DFT results

At the OFR2 level, a neutral Mo vacancy (site 2 of 2) in W5Mo3 (P4/mmm) (32-atom cell) shows a density of states within about 0.4 eV of the Fermi level of 0.582 states/eV per atom. At the rVV10 level, cobalt incorporated on the palladium sublattice in δ-Pd₂Al₃ (P-3m1) (1 out of 18) (remark: doubtful: the average over energy may be far from the value at the Fermi level itself, and can even change the other way) shows a density of states within about 0.4 eV of the Fermi level of 0.250 states/eV per atom. At the r2SCAN level, cobalt incorporated on the platinum sublattice (4-fold site) in Ba₂Pt₃CuGe₄ (C222) (1 out of 9) shows a density of states within about 0.4 eV of the Fermi level of 0.517 states/eV per atom. According to MS-PBEl, chlorine incorporated on the oxygen sublattice (site 2 of 4) in Ba₃ZrTa₂O₉ (P4/mmm) (1 out of 18) has a density of states within about 0.4 eV of the Fermi level of 0.209 states/eV per atom.